Computed values

PBE predicts that 24R-carborundum has a net spin moment of 0.00 μ_B/atom.
r2SCAN+U gives CuF₇V [Cmcm] a net spin moment of 0.00 μ_B/atom.
PBE predicts that Co₃IrTa₂ [P3̄m1] has a net spin moment of 0.00 μ_B/atom.
r²SCAN predicts that IrZn [P6₃/mmc] has a net spin moment of 0.00 μ_B/atom.